Calculated properties

Crystal	Space group	Theory	N(EF) [per eV per atom]
ZrNi	Pnma	r²SCAN	0.58
Ti3Ni12Al	P4/mmm	r²SCAN	0.36
Ca3MgIn3	C2/m	r²SCAN	0.64
Sr2Zn5Ge	Cmcm	r²SCAN	0.58
Sr7Ge6	Pnma	r²SCAN	0.38
U2ScB6C3	P6/mmm	r²SCAN	0.42
NiRhPt	I4mm	r²SCAN	0.96
VAsP	C2/m	r²SCAN	0.13
K2MgU2Te6	C2/m	r2SCAN+rVV10	0.15
FeRhPd6	P4/mmm	r²SCAN	0.94
half-Heusler MgNiSb	F-43m	r²SCAN	0.48
MgPdCuAl	F-43m	r²SCAN	0.28
CeEuNi2Sn4	Amm2	r²SCAN	0.60
ordered Ba0.2Ca0.8Zn	P4/mmm	r²SCAN	0.62
Ti3VN	Pm-3m	r²SCAN	0.68
V2Rh3Zn	P4/mmm	r²SCAN	0.62